Calculated properties

orthorhombic AlAsO3 [No. 62] was studied in HSE06 hybrid DFT, where its calculated smallest direct gap equals 4.90 eV.